Compound  Case  Theory  Shortest N_ads–Y_surf bond distance [Å]  Shortest Zr_ads–O_surf bond distance [Å]  Largest Zr-N bond length change upon adsorption [Å]  Largest C-H bond length change upon adsorption [Å]  Largest C-N bond length change upon adsorption [Å]
Zr(NMe2)4 adsorbed on bare bixbyite Y2O3(111)  not dissociated, surface concentration 0.52E14 cm-2  r2SCAN+rVV10  2.48  2.05  0.256  0.022  -0.021